Formula, Case, Theory, Remark, Transition level above valence band of amorphous InGaZnO4 (+3/+2) [eV]
N on O's site with added H near the interface of amorphous SiO2 on amorphous InGaZnO4 (model 2), 3.5 Å into the amorphous InGaZnO4 from interface 2, HSE, one site in one model; a metastable level; the glass itself may hold the carrier; the passivant doesn't stay bonded at the defect; includes a wider rearrangement of the stack; its depth differs with its charge; this method missed its lab check, 1.88